Calculated properties

Q: What does PBEsol+DMFT give for Zr2TiIr2In3 [Amm2]?
A: The largest lasting moment of a d shell in the paramagnet is 0.086 μB, the largest instantaneous moment of a d shell is 1.574 μB and the mass enhancement of the quasiparticles is 1.040.

Task: estimate the HSE03 result for the scheelite-type LiBiF4(101) surface (4.8 Å slab).
Answer: electron affinity 1.7 eV